According to transition-state theory on rev-vdW-DF2//r²SCAN+rVV10, the reaction Mo(CO)6 → Mo(CO)5* + CO at a full inhibitor layer of methanesulfonic acid (bound by MeSO3H + OH* → CH3SO3* + H2O; 3.4 per nm²) on OH-terminated amorphous SiO₂ (4.1 OH nm⁻²) (A = 1.45 nm², P = 10 Pa) (remark: not checked against measurements; one patch of a glass that a learned potential made; the slab has a lower form; with estimated vibrations) has a log10(net TOF / s⁻¹) at 150 °C, without competing reactions of -21.1, a log10(net TOF / s⁻¹) at 250 °C, without competing reactions of -17.2 and a log10(net TOF / s⁻¹) at 350 °C, without competing reactions of -14.4. At the transition-state theory on ωB97M-V//r²SCAN+rVV10 level, the reaction BuCCH → C6H9* + H* (by C-H scission; BuCCH = 1-hexyne) on OH-terminated amorphous HfO₂ (6.7 OH nm⁻²) (A = 1.19 nm², P = 10 Pa) (remark: r2SCAN+rVV10 missed its lab check on sticking probabilities; one patch of a glass that a learned potential made; the product can fall back, so it assumes a further step that takes 1 s; with estimated vibrations) shows a log10(net TOF / s⁻¹) at 150 °C, without competing reactions of -11.0, a log10(net TOF / s⁻¹) at 250 °C, without competing reactions of -11.7, a log10(net TOF / s⁻¹) at 350 °C, without competing reactions of -12.3 and a log10(net TOF / s⁻¹) at 450 °C, without competing reactions of -12.6. At the transition-state theory on optB88-vdW//r²SCAN+rVV10 level, the reaction N-H* + Hf(NMe2)4 → N-Hf(NMe2)3* + HNMe2 (Hf(NMe2)4 = tetrakis(dimethylamido)hafnium) at a full inhibitor layer of HCOOH (bound by HCOOH + NH2* → CHO2* + NH3; 4.3 per nm²) on amorphous Si3N4 with 4.3 NH2 and 4.3 NH per nm² (1.16 nm² cell, gas at 10 Pa) (remark: not checked against measurements; an unconfirmed saddle; its edge-sharing tetrahedra may be unusually reactive; one patch of a glass that a learned potential made; the separated products may be too high; the slab has a lower form; with estimated vibrations) shows a log10(net TOF / s⁻¹) at 150 °C, without competing reactions of 2.3, a log10(net TOF / s⁻¹) at 250 °C, without competing reactions of 1.0 and a log10(net TOF / s⁻¹) at 350 °C, without competing reactions of 0.1. According to transition-state theory on rev-vdW-DF2//r²SCAN+rVV10, the reaction [C2H3O2]* + Mo(C6H6)2 → [C2H3O2]Mo(C6H6)* + C6H6 at a full inhibitor layer of acetic acid (bound by AcOH → C2H3O2* + ½ H2; 5.6 per nm²), less one molecule per cell, on clean TiN(100) (A = 1.78 nm², P = 10 Pa) (remark: not checked against measurements; a structure isn't fully relaxed; from a constrained structure, not a true saddle; its electronic state is in doubt; with estimated vibrations) has a log10(net TOF / s⁻¹) at 150 °C, without competing reactions of -32.7, a log10(net TOF / s⁻¹) at 250 °C, without competing reactions of -26.4 and a log10(net TOF / s⁻¹) at 350 °C, without competing reactions of -22.1. At the transition-state theory on ωB97M-V//r²SCAN+rVV10 level, the reaction C6H6O3P* + H* → C6H6 + HO3P* at a full inhibitor layer of phenylphosphonic acid (bound by PhPO3H2 + OH* → PC6H6O3* + H2O; 3.6 per nm²) on OH-terminated amorphous Al₂O₃ (7.2 OH nm⁻²) (simulation cell cross-section 1.11 nm²) (remark: r2SCAN+rVV10 missed its lab check on layers' densities and losses; a higher saddle may lie on the way; one patch of a glass that a learned potential made; the loss may only thin the layer; the slab has a lower form) shows a log10(net TOF / s⁻¹) at 150 °C, without competing reactions of -20.4, a log10(net TOF / s⁻¹) at 250 °C, without competing reactions of -14.0, a log10(net TOF / s⁻¹) at 350 °C, without competing reactions of -9.7 and a log10(net TOF / s⁻¹) at 450 °C, without competing reactions of -6.5. According to transition-state theory on r²SCAN+rVV10, the reaction [C2H3O2]* + Ru(dmbd)(CO)3 → [C2H3O2]Ru(dmbd)(CO)2* + CO (Ru(dmbd)(CO)3 = tricarbonyl(2,3-dimethylbutadiene)ruthenium) at a full inhibitor layer of acetic acid (bound by AcOH → C2H3O2* + ½ H2; 6.7 per nm²), less one molecule per cell, on bare Cu(111) slab (A = 1.48 nm², P = 10 Pa) (remark: not checked against measurements; an unconfirmed saddle; with estimated vibrations) has a log10(net TOF / s⁻¹) at 150 °C, without competing reactions of -22.2, a log10(net TOF / s⁻¹) at 250 °C, without competing reactions of -18.6 and a log10(net TOF / s⁻¹) at 350 °C, without competing reactions of -16.2. At the transition-state theory on r²SCAN+rVV10 level, the reaction Ru(EtCp)2 → C14H17Ru* + H* (by C-H scission; Ru(EtCp)2 = bis(ethylcyclopentadienyl)ruthenium) at a full inhibitor layer of benzenethiol (bound by PhSH → C6H5* + S* + ½ H2; 1.9 per nm²), less one molecule per cell, on bare Ru(0001) slab (A = 1.57 nm², P = 10 Pa) (remark: not checked against measurements; an unconfirmed saddle; assumes that the H is carried off; no path to this product was searched; the inhibitors move aside, over an unknown barrier; with estimated vibrations) shows a log10(net TOF / s⁻¹) at 150 °C, without competing reactions of -0.9, a log10(net TOF / s⁻¹) at 250 °C, without competing reactions of 1.7 and a log10(net TOF / s⁻¹) at 350 °C, without competing reactions of 3.4. At the transition-state theory on optB88-vdW//r²SCAN+rVV10 level, the reaction Ru(tmm)(CO)3 → Ru(tmm)(CO)2* + CO (Ru(tmm)(CO)3 = tricarbonyl(trimethylenemethane)ruthenium) at a full inhibitor layer of acetic acid (bound by AcOH + OH* → C2H3O2* + H2O; 4.1 per nm²), less one molecule per cell, on OH-terminated amorphous TiO₂ (4.1 OH nm⁻²) (A = 1.46 nm², P = 10 Pa) (remark: not checked against measurements; from a constrained structure, not a true saddle; one patch of a glass that a learned potential made; with estimated vibrations) shows a log10(net TOF / s⁻¹) at 150 °C, without competing reactions of -10.4, a log10(net TOF / s⁻¹) at 250 °C, without competing reactions of -8.6 and a log10(net TOF / s⁻¹) at 350 °C, without competing reactions of -7.3. According to transition-state theory on optB88-vdW//r²SCAN+rVV10, the reaction RuCpEt(CO)2 → C9H9O2Ru* + H* (by C-H scission; RuCpEt(CO)2 = dicarbonyl(cyclopentadienyl)(ethyl)ruthenium) on bare Mo(110) slab (A = 1.12 nm², P = 10 Pa) (remark: r2SCAN+rVV10 missed its lab check on sticking probabilities; with estimated vibrations) has a log10(net TOF / s⁻¹) at 150 °C, without competing reactions of 4.2, a log10(net TOF / s⁻¹) at 250 °C, without competing reactions of 4.2, a log10(net TOF / s⁻¹) at 350 °C, without competing reactions of 4.1 and a log10(net TOF / s⁻¹) at 450 °C, without competing reactions of 4.1. According to transition-state theory on HSE06-D3(BJ)//r²SCAN+rVV10, the reaction SiH3Cl → SiH3* + Cl* on bare Si0.5Ge0.5(100), with buckled dimers (p(2×2)) (1.22 nm² cell, gas at 10 Pa) (remark: r2SCAN+rVV10 missed its lab check on sticking probabilities; a by-product's leaving isn't counted; a lower path may exist; no saddle was found; one random arrangement of the alloy; the product can fall back, so it assumes a further step that takes 1 s) has a log10(net TOF / s⁻¹) at 150 °C, without competing reactions of 4.5, a log10(net TOF / s⁻¹) at 250 °C, without competing reactions of 4.4, a log10(net TOF / s⁻¹) at 350 °C, without competing reactions of 2.7 and a log10(net TOF / s⁻¹) at 450 °C, without competing reactions of 0.9. According to transition-state theory on optB88-vdW//r²SCAN+rVV10, the reaction Ru(tmm)(CO)3 → C7H5O3Ru* + H* (by C-H scission; Ru(tmm)(CO)3 = tricarbonyl(trimethylenemethane)ruthenium) at a full inhibitor layer of butylphosphonic acid (bound by BuPO3H2 → PC4H10O3* + ½ H2; 5.4 per nm²), less one molecule per cell, on bare W(110) slab (A = 1.48 nm², P = 10 Pa) (remark: not checked against measurements; an unconfirmed saddle; assumes that the H is carried off; the reference layer relaxed to a lower form; with estimated vibrations) has a log10(net TOF / s⁻¹) at 150 °C, without competing reactions of -18.2, a log10(net TOF / s⁻¹) at 250 °C, without competing reactions of -15.4 and a log10(net TOF / s⁻¹) at 350 °C, without competing reactions of -13.4. According to transition-state theory on optB88-vdW//r²SCAN+rVV10, the reaction H2 → H* + H* (with one H going to the surface's N) on bare cubic TaN(100), distorted (A = 1.54 nm², P = 10 Pa) (remark: r2SCAN+rVV10 missed its lab check on barriers; a structure isn't fully relaxed; its electronic state is in doubt; the ideal slab's distortion is peculiar to this cell; the product can fall back, so it assumes a further step that takes 1 s; with estimated vibrations) has a log10(net TOF / s⁻¹) at 150 °C, without competing reactions of -7.2, a log10(net TOF / s⁻¹) at 250 °C, without competing reactions of -7.9, a log10(net TOF / s⁻¹) at 350 °C, without competing reactions of -8.3 and a log10(net TOF / s⁻¹) at 450 °C, without competing reactions of -8.6.